Crystal; Space group; Case; Functional; Smallest direct gap between the first and second conduction bands near the band edge (HSE06, no spin-orbit coupling, up to 5 eV) [eV]
Cu3PSe2S2; Pmn2_1, orthorhombic; carriers: electrons; HSE06; 0.06